Compound  Case  Functional  Shortest bond from adsorbate C to surface Ir [Å]  Shortest bond from adsorbate I to surface Ir [Å]  Longest C-H bond length within the adsorbate [Å]  C-C bond length within the adsorbate [Å]  C-I bond length within the adsorbate [Å]
CH3CHI(ads) on F-precovered Ir(111) with an F areal density of 11.6 × 10^14 cm⁻²  A = 1.03 nm²  rev-vdW-DF2  2.09  2.66  1.15  1.51  2.21